HSE06+SOC gives SnWO4 (space group Pnna) a σ/τ at zero doping and T = 900 K of 4.5e-05 ×10¹⁸ per Ω m s. HSE06+SOC gives Yb4Mg4Fe3H22 (space group P-43m) (remark: The holes are so heavy that they may hop rather than move in bands, which the calculation assumes) a σ/τ at zero doping and T = 900 K of 0.015 ×10¹⁸ per Ω m s. HSE06+SOC predicts that monoclinic yttrium pentaphosphide (YP5) (space group P21/m) has a σ/τ at zero doping and T = 300 K of 1.8e-06 ×10¹⁸ per Ω m s. r2SCAN+SOC predicts that La2S3 (space group Pnma) (remark: The undoped crystal's own electrons and holes change the coefficient by 10 μV/K or more up to 10¹⁸ per cm³ at 900 K, and the second set's often at heavier doping and lower temperature too. Those values hang on the gap, and on giving electrons and holes the same relaxation time. r2SCAN usually makes a gap too narrow. HSE06 gives these bands a gap of 1.68 eV) has an intrinsic electrical conductivity in the a direction divided by the relaxation time at 600 K of 2.3e-05 ×10¹⁸ per Ω m s, a b-axis electrical conductivity per relaxation time σ/τ of the undoped material at 600 K of 2.1e-05 ×10¹⁸ per Ω m s and an undoped electrical conductivity over relaxation time along the c axis at 600 K of 2.3e-05 ×10¹⁸ per Ω m s. HSE06+SOC predicts that La3Ta2N5Se2 (space group I4/mmm) has a σ/τ at zero doping and T = 300 K of 2.1e-06 ×10¹⁸ per Ω m s. r2SCAN+SOC predicts that rhombohedral aluminum monoxycarbide (Al2CO) (space group R-3m) (remark: The undoped crystal's own electrons and holes change the coefficient by 10 μV/K or more up to 10¹⁸ per cm³ at 900 K, and the second set's often at heavier doping and lower temperature too. Those values hang on the gap, and on giving electrons and holes the same relaxation time. r2SCAN usually makes a gap too narrow. HSE06 gives these bands a gap of 1.76 eV) has a σ/τ at zero doping and T = 600 K of 5.8e-05 ×10¹⁸ per Ω m s. HSE06+SOC predicts that AgRhGeS4 (space group Imma) has a σ/τ at zero doping and T = 900 K of 0.00070 ×10¹⁸ per Ω m s. HSE06+SOC predicts that tetragonal AsBiOSr4 (space group I4mm) has a σ/τ at zero doping and T = 600 K of 2.8e-05 ×10¹⁸ per Ω m s and a σ/τ at zero doping and T = 900 K of 0.0025 ×10¹⁸ per Ω m s. HSE06+SOC gives KC3O3 (space group Fddd) a σ/τ at zero doping and T = 900 K of 0.00011 ×10¹⁸ per Ω m s. HSE06+SOC gives hexagonal GST a σ/τ at zero doping and T = 900 K of 1.3 ×10¹⁸ per Ω m s. HSE06+SOC predicts that perovskite barium hafnium sulfide has an intrinsic electrical conductivity in the a direction divided by the relaxation time at 900 K of 5.1e-05 ×10¹⁸ per Ω m s, a b-axis electrical conductivity per relaxation time σ/τ of the undoped material at 900 K of 6.7e-05 ×10¹⁸ per Ω m s and an undoped electrical conductivity over relaxation time along the c axis at 900 K of 4.6e-05 ×10¹⁸ per Ω m s. r2SCAN+SOC gives orthorhombic Ca3H2Pb (space group Cmcm) (remark: The undoped crystal's own electrons and holes change the coefficient by 10 μV/K or more up to 10¹⁸ per cm³ at 300 K, up to 10¹⁹ at 600 K and up to 10¹⁹ at 900 K, and the second set's often at heavier doping and lower temperature too. Those values hang on the gap, and on giving electrons and holes the same relaxation time. r2SCAN usually makes a gap too narrow. HSE06 gives these bands a gap of 0.26 eV) a σ/τ at zero doping and T = 300 K of 0.073 ×10¹⁸ per Ω m s. r2SCAN+SOC predicts that rhombohedral Ag6F8Sr (space group R-3) (remark: The undoped crystal's own electrons and holes change the coefficient by 10 μV/K or more up to 10¹⁸ per cm³ at 600 K and up to 10¹⁹ at 900 K, and the second set's often at heavier doping and lower temperature too. Those values, of which some even have their sign reversed, hang on the gap, and on giving electrons and holes the same relaxation time. r2SCAN usually makes a gap too narrow. HSE06 gives these bands a gap of 2.39 eV; The holes are so heavy that they may hop rather than move in bands, which the calculation assumes) has an intrinsic electrical conductivity in the a direction divided by the relaxation time at 600 K of 0.00035 ×10¹⁸ per Ω m s and an undoped electrical conductivity over relaxation time along the c axis at 600 K of 0.00034 ×10¹⁸ per Ω m s. HSE06+SOC gives tetragonal Ba2Bi2SSr2 (space group I4/mmm) an intrinsic electrical conductivity in the a direction divided by the relaxation time at 300 K of 1.6e-05 ×10¹⁸ per Ω m s, an intrinsic electrical conductivity in the a direction divided by the relaxation time at 600 K of 0.015 ×10¹⁸ per Ω m s, an intrinsic electrical conductivity in the a direction divided by the relaxation time at 900 K of 0.19 ×10¹⁸ per Ω m s, an undoped electrical conductivity over relaxation time along the c axis at 600 K of 0.0049 ×10¹⁸ per Ω m s and an undoped electrical conductivity over relaxation time along the c axis at 900 K of 0.055 ×10¹⁸ per Ω m s. HSE06+SOC predicts that BaHgS2 (space group Pmc21) has a σ/τ at zero doping and T = 900 K of 3.1e-05 ×10¹⁸ per Ω m s. HSE06+SOC predicts that orthorhombic AgO4PdRh (space group Imma) has an intrinsic electrical conductivity in the a direction divided by the relaxation time at 600 K of 9e-05 ×10¹⁸ per Ω m s, an intrinsic electrical conductivity in the a direction divided by the relaxation time at 900 K of 0.0089 ×10¹⁸ per Ω m s, a b-axis electrical conductivity per relaxation time σ/τ of the undoped material at 600 K of 8.1e-05 ×10¹⁸ per Ω m s, a b-axis electrical conductivity per relaxation time σ/τ of the undoped material at 900 K of 0.0080 ×10¹⁸ per Ω m s, an undoped electrical conductivity over relaxation time along the c axis at 600 K of 8.3e-05 ×10¹⁸ per Ω m s and an undoped electrical conductivity over relaxation time along the c axis at 900 K of 0.0066 ×10¹⁸ per Ω m s.